Calculated properties

Task: estimate the RS-DDH result for BaMgZrSe4 in P4/nbm.
Answer: theoretical smallest direct gap 3.825 eV

Q: What does GGA-PBEsol give for In2Al2NSb3 in R3m?
A: The formation energy is 0.11 eV per atom.